{"compound": "VRuO₄(010)", "space_group": "Cmmm", "system": "6.6 Å slab", "method": "DFT-PBEsol", "calculated E_gap [eV]": 0.0}
{"compound": "PtFeNi₂", "space_group": "P4/mmm", "method": "MACE-MPA-0 (machine-learned potential)", "ΔH_mix relative to NiFe (P4/mmm) and NiPt (P4/mmm) [meV/atom]": -94.40}
{"compound": "alpha-MgH₂", "space_group": "P4₂/mnm", "system": "neutral H monovacancy (VH), 48 atoms per supercell", "method": "HSEsol", "calculated max. energy gap near EF [eV]": 2.368, "calculated HOMO-LUMO energy gap ΔEHL [eV]": 1.225, "net μ_spin per cell [μB]": 1, "maximum site-projected spin moment [μB]": 0.017}
{"compound": "MoTiS₄", "space_group": "P6̄m2", "system": "As-for-S substitution (AsS) (next to 3 Mo), 1 of 16 replaced", "method": "GFN1-xTB (tight binding)", "mean density of states in a window of roughly ±0.4 eV centred on EF [states/eV per atom]": 0.752}
{"compound": "Zn₄Li₄As₃P", "space_group": "P4̄3m", "system": "Si-for-P substitution (SiP), 1 of 4 replaced", "method": "r²SCAN+D3(BJ)", "calculated max. energy gap near EF [eV]": 1.229, "calculated HOMO-LUMO energy gap ΔEHL [eV]": 0.000}
{"compound": "HfTiO4", "space_group": "Pmma", "system": "(100) surface, 7.8 Å film", "method": "WC", "ionization potential [eV]": 6.9}
{"compound": "B1 YN(110)", "system": "5.2 Å slab", "method": "DFT-PBE", "nearest-neighbor distance averaged over all atoms [angstrom]": 2.374, "slab thickness d between the centres of the outermost atoms [angstrom]": 3.288, "shortest interatomic distance [angstrom]": 2.360}
{"compound": "AlYSi(110)", "space_group": "Cmcm", "system": "11.1 Å slab", "method": "DFT-PBEsol", "nearest-neighbor distance averaged over all atoms [angstrom]": 2.702, "slab thickness d between the centres of the outermost atoms [angstrom]": 10.39, "shortest interatomic distance [angstrom]": 2.593}
{"compound": "Zn₄MgO₅(100)", "space_group": "C2/m", "system": "13.0 Å slab", "method": "DFT-r2SCAN", "ionization potential [eV]": 4.9}
{"compound": "ζ′-SnAu₅", "system": "Bi-for-Sn substitution (BiSn), 1 of 4 replaced", "method": "PBE+D3(BJ)", "remark": "doubtful", "mean density of states in a window of roughly ±0.4 eV centred on EF [states/eV per atom]": 0.278}
{"compound": "Al₄ZnCdO₈", "space_group": "Cm", "system": "neutral Al monovacancy (VAl) (site 2 of 4), 28 atoms per supercell", "method": "DFT-PBEsol", "net μ_spin per cell [μB]": 3, "maximum site-projected spin moment [μB]": 0.249}
{"compound": "Hf3S2Se2Te2", "system": "Bi substituting for Te in a sheet, 1 in 6", "method": "DFT-PBEsol", "electron work function [eV]": 5.1}